Computed values

Al₂O₃ in the amorphous state, reaction Al-O + CH3OH → Al-OCH3 + H-O of one molecule with one Al-O bond, bond with min. ETS among those tested
functional: PBE0-D3(BJ) on r²SCAN+rVV10 geometries
remark: barely checked against measurements; a learned potential made the glass; probably about 0.2 eV too low, to judge by coupled cluster on molecules; the search is unsure in glasses with a metal; the molecule may have easier ways to react; the attacked bond doesn't fully break; a higher saddle may lie on the way
ΔE‡ relative to the molecule's lowest minimum beside the bond: 0.06 eV